DFT results

SiO2: α-quartz with 1 N, 2 Na and 2 H added, and 1 O removed, in charge state +1, structure 0fcf34; PBEsol; energy change from the start -0.14 eV